Computed values

## MgAg₂Zn (Fm3̄m, No. 225)
r²SCAN results
calculated band gap: 0.00 eV

## CsSbO₃ (R3̄, No. 148)
HSE06 results
calculated band gap: 4.11 eV